Within HSE06, WBi2O6 (Aea2) (under biaxial strain of -1.5% in the (001) plane) is found to have a longest O bond length in the first coordination shell of 2.791 angstrom and a strain component in the direction normal to (001) of 0.459 %. Within r²SCAN, YLuH2O2S2 (Pm) (+1.2% biaxial strain in the (001) plane) is found to have a longest O bond length in the first coordination shell of 0.973 angstrom and a strain component in the direction normal to (001) of -0.951 %. Within r²SCAN, BiAg5O5 (C2/m) (under biaxial strain of -0.8% in the (001) plane) is found to have a longest O bond length in the first coordination shell of 2.396 angstrom and a strain component in the direction normal to (001) of 1.049 %. Within r²SCAN, Y2Si2O7 (P2_1/m) (under biaxial strain of +2% in the (001) plane) is found to have a longest O bond length in the first coordination shell of 1.679 angstrom and a strain component in the direction normal to (001) of -1.312 %. orthorhombic WO3 (Pbcn) (at 4 GPa) was studied in HSE06, where its longest O bond length in the first coordination shell equals 2.005 angstrom and its ΔV/V equals -6.908 %. Cu2InAlO4 (P2/m) (-0.5% biaxial strain in the (100) plane) was studied in r²SCAN, where its longest O bond length in the first coordination shell equals 2.187 angstrom and its strain component in the direction normal to (100) equals 0.520 %. ε-Bi2O3 (Pccn) was studied in r²SCAN, where its longest O bond length in the first coordination shell equals 2.692 angstrom. W3In2O12 (Pbcn) (under biaxial strain of +1.5% in the (001) plane) was studied in HSE06, where its longest O bond length in the first coordination shell equals 1.769 angstrom and its strain component in the direction normal to (001) equals -1.212 %. InBiO3 (Pna2_1) (uniaxial strain ∥ [010]: +1.6%) was studied in r²SCAN, where its longest O bond length in the first coordination shell equals 2.522 angstrom and its mean transverse strain ε_trans equals -0.505 %. Within PBEsol, SiO2 (P2_12_12_1) (under biaxial strain of -1% in the (001) plane) is found to have a longest O bond length in the first coordination shell of 1.621 angstrom and a strain component in the direction normal to (001) of -0.169 %. Within r2SCAN+D3(BJ), C6H11NO2 (P-1) (uniaxial strain ∥ [010]: +1%) is found to have a longest O bond length in the first coordination shell of 1.267 angstrom. Sn3GeO8 (Immm) (under biaxial strain of -2.4% in the (001) plane) was studied in HSE06, where its longest O bond length in the first coordination shell equals 2.082 angstrom and its strain component in the direction normal to (001) equals 0.823 %. C2N4O4S3 (C2/c) (at 3 GPa) was studied in HSE06+D3, where its longest O bond length in the first coordination shell equals 1.228 angstrom and its ΔV/V equals -15.54 %. Within PBEsol, La2NiO4 (Cmce) (at 10 GPa) is found to have a longest O bond length in the first coordination shell of 2.310 angstrom and a ΔV/V of -5.422 %. Within HSE06, GeO2 (C2/m) (uniaxial strain ∥ [001]: +0.5%) is found to have a longest O bond length in the first coordination shell of 1.746 angstrom and a mean transverse strain ε_trans of -0.167 %. Within HSE06, MgSiO3 post-perovskite (Cmcm) (at 1.5 GPa) is found to have a longest O bond length in the first coordination shell of 1.798 angstrom and a ΔV/V of -0.656 %. C14H24N2NiO15P4 (C2/c) was studied in rVV10 (remark: doubtful), where its longest O bond length in the first coordination shell equals 1.734 angstrom. Within r²SCAN, SnZrPb2O6 (Pm) (under biaxial strain of -0.75% in the (001) plane) is found to have a longest O bond length in the first coordination shell of 2.241 angstrom and a strain component in the direction normal to (001) of 0.682 %. Within r²SCAN, Sr3MoO6 (P21/c) (-2% biaxial strain in the (100) plane) is found to have a longest O bond length in the first coordination shell of 1.936 angstrom and a strain component in the direction normal to (100) of 2.647 %. SO2 (P2_1) (at 1.5 GPa) was studied in HSE06+D3, where its longest O bond length in the first coordination shell equals 1.424 angstrom and its ΔV/V equals -14.64 %. AgS2TaO7 (Cmcm) (under biaxial strain of +1.6% in the (100) plane) was studied in r2SCAN+D3(BJ), where its longest O bond length in the first coordination shell equals 1.946 angstrom. Within r2SCAN+D3(BJ), C4H12F4O2Se2Sn2 (P-1) (at 1.5 GPa) is found to have a longest O bond length in the first coordination shell of 1.715 angstrom and a ΔV/V of -8.318 %. Within HSE06, TlKO (C2/m) (uniaxial strain ∥ [100]: +0.8%) is found to have a longest O bond length in the first coordination shell of 2.757 angstrom. Within r2SCAN+D3(BJ), C7H10O5 (P21) (at 1.5 GPa) is found to have a longest O bond length in the first coordination shell of 1.473 angstrom and a ΔV/V of -8.277 %. Within HSE06+D3, SeO2 (P212121) (at 2 GPa) is found to have a longest O bond length in the first coordination shell of 1.840 angstrom and a ΔV/V of -8.527 %. C4H6O2S2 (P-1) (at 6 GPa) was studied in HSE06+D3, where its longest O bond length in the first coordination shell equals 1.233 angstrom and its ΔV/V equals -21.65 %. Within r2SCAN+D3(BJ), C10H2I2O2S2 (P2_1/c) (at 4.5 GPa) is found to have a longest O bond length in the first coordination shell of 1.228 angstrom and a ΔV/V of -18.11 %. Within r2SCAN+D3(BJ), C7H5Br2NO2 (P-1) (at 2 GPa) is found to have a longest O bond length in the first coordination shell of 1.003 angstrom and a ΔV/V of -10.56 %. Zn5MgO6 (C222) was studied in r²SCAN, where its longest O bond length in the first coordination shell equals 1.979 angstrom. Cu2SrO3 (Cmmm) was studied in r²SCAN, where its longest O bond length in the first coordination shell equals 1.967 angstrom. Within PBEsol, FeCuO2 (C2/m) (under biaxial strain of -1.2% in the (001) plane) is found to have a longest O bond length in the first coordination shell of 2.037 angstrom and a strain component in the direction normal to (001) of 0.556 %. Os3O6Br5Cl (Fmm2) (uniaxial strain ∥ [100]: -1%) was studied in r2SCAN+D3(BJ), where its longest O bond length in the first coordination shell equals 1.852 angstrom and its mean transverse strain ε_trans equals 0.396 %.